Computed values

Q: What does PW91 give for a freestanding sheet of SnPbF8?
A: The EA is 7.90 eV.